First-principles data

We ran r²SCAN on BaIr12B6 (space group R-3m) and found that its modulus of the boron nuclear quadrupole coupling e²Qq/h is 0.495 MHz and its highest nuclear quadrupole resonance frequency of boron is 0.277 MHz.

We ran r²SCAN on cubic intermetallic MnFe3 (space group Pm-3n) and found that its V/N is 12.2 Å3/atom.

We ran r²SCAN on NiAs-type AlP (space group P63/mmc) and found that its Al-3p N(EF) per eV per Al atom is 0.023 and its P-3p N(EF) per eV per P atom is 0.12.

We ran r2SCAN+U on monoclinic rubidium gallium neptunium bromide (Rb2GaNpBr6) (space group P21/c) and found that its local magnetic moment on Np is 3.77 Bohr magnetons.

When tetragonal intermetallic LiCeBi2 (space group P4/nmm) is calculated with r2SCAN+rVV10, the unscreened plasma frequency is 3.33 eV, the vF,rms is 4.65 ×10⁵ m/s, the ρλ is 28.4 ×10⁻¹⁶ Ω m², the smallest intraband plasma frequency is 1.32 eV, the maximum plasma energy ħω_p is 3.97 eV and the ρλ along the most favorable axis is 21.8 ×10⁻¹⁶ Ω m².

We ran r²SCAN on orthorhombic intermetallic Mg6Zn5Ga (space group Cmmm) and found that its EFG tensor eigenvalue Vzz for Ga is 0.47 ×10²¹ V/m², its Ga quadrupolar asymmetry parameter ηQ is 0.11, its modulus of the gallium nuclear quadrupole coupling e²Qq/h is 1.96 MHz and its highest nuclear quadrupole resonance frequency of gallium is 0.981 MHz.

We ran r2SCAN+rVV10 on monoclinic C8H12Li2N2O13 (space group P21/m) and found that its single-crystal elastic constant C11 is 30.5 GPa, its single-crystal elastic constant C12 is 18.1 GPa, its single-crystal elastic constant C13 is 25.2 GPa, its single-crystal elastic constant C22 is 88.5 GPa, its single-crystal elastic constant C23 is 42.6 GPa and its single-crystal elastic constant C33 is 65.1 GPa.

When rhombohedral cesium protactinium oxide (Cs6PaO6) (space group R-3) is calculated with r2SCAN+rVV10, the total spin moment M_spin with spin–orbit coupling (SOC) is 0.91 μB per formula unit.

When CsPdP2O7 (space group C2) is calculated with r2SCAN shifted to the HSE06 gap, the computed absorption edge offset above Eg is 0.06 eV, the optical absorption edge at 10 μm⁻¹ (direct transitions only) is 2.55 eV, the α at 589 nm (direct transitions only) is 0.00 per μm and the theoretical maximum power conversion efficiency of a 0.5 μm thick solar cell from direct absorption is 8.0 %.

When orthorhombic CoPO4 (space group Cmcm) is calculated with r2SCAN+U shifted to the HSE06 gap, the computed absorption edge offset above Eg is 0.05 eV, the optical absorption edge at 10 μm⁻¹ (direct transitions only) is 2.91 eV, the α at 589 nm (direct transitions only) is 0.00 per μm and the theoretical maximum power conversion efficiency of a 0.5 μm thick solar cell from direct absorption is 7.3 %.

We ran r2SCAN+rVV10 on orthorhombic Tl3Br2Cl (space group Immm) and found that its modulus of the chlorine nuclear quadrupole coupling e²Qq/h is 0.848 MHz and its highest nuclear quadrupole resonance frequency of chlorine is 0.441 MHz.

When monoclinic cesium manganese plutonium selenide (Cs2MnPu2Se6) (space group C2/m) is calculated with r2SCAN+rVV10, the minimum manganese–selenium bond distance d_min is 2.72 Å, the minimum plutonium–selenium bond distance d_min is 2.83 Å and the minimum cesium–selenium bond distance d_min is 3.57 Å.